First-principles data

| formula | symmetry | system | functional | remark | specific surface energy [J/m2] |
|---|---|---|---|---|---|
| Co2SrGeP | I4mm, tetragonal | (100) surface plane, 5.7 Å thick | PBEsol | - | 1.54 |
| In3Ag7 | C2/m, monoclinic | (100) surface plane, 14.6 Å thick | PET-OMat-S (machine-learned potential) | - | 0.65 |
| La4BBrCl4 | C2/m, monoclinic | (100) surface plane, 8.6 Å thick | HSE06 | doubtful: it includes the strain energy of another functional's geometry | 0.08 |
| MoLuO4Cl | P-1, triclinic | (010) surface plane, 11.9 Å thick | LDA | doubtful: it includes the strain energy of another functional's geometry | 0.58 |
| Au3Ca2Sr | P4/mmm, tetragonal | (110) surface plane, 10.3 Å thick | PBEsol | - | 0.66 |
| AlRuVTa | F-43m, cubic | (110) surface plane, 6.6 Å thick | PET-OMat-S (machine-learned potential) | - | 2.17 |
| AgPd | P-6m2, hexagonal | (11-20) surface plane, 7.0 Å thick | optB88-vdW | doubtful: it includes the strain energy of another functional's geometry | 1.46 |
| Ba2Si | Pnma, orthorhombic | (010) surface plane, 13.2 Å thick | r2SCAN+SOC | doubtful: it includes the strain energy of another functional's geometry | 0.53 |
| SnAuLa | P63mc, hexagonal | (11-20) surface plane, 9.5 Å thick | HSE06 | doubtful: it includes the strain energy of another functional's geometry | 1.13 |
| AgAuZr2 | P4/mmm, tetragonal | (110) surface plane, 4.3 Å thick | WC | doubtful: it includes the strain energy of another functional's geometry | 1.71 |
| ZnPb3STe3 | Amm2, orthorhombic | (010) surface plane, 11.8 Å thick | HSE06 | - | 0.19 |
| VRh5 | Cmmm | (010) surface, 5.6 Å film | SevenNet-l3i5 (machine-learned potential) | - | 1.91 |